With HSE, we obtain for TaAuBa$_{2}$O$_{6}$ (P2$_{1}$/m) a HSE06 hole complexity factor of 3.3, a HSE06 hole effective mass along the lightest direction of 0.83 m₀, a m$_{h}$* in the heaviest direction (HSE06) of 7.75 m₀, a min[E$_{VB1}$(k) − E$_{VB2}$(k)] for the top two valence bands near the VBM (HSE06) of 0.00 eV, an assured hole Fermi surface complexity factor (HSE06) of 1.8 and an assured valence-band density of states effective mass at the HSE06 level of 2.39 m₀.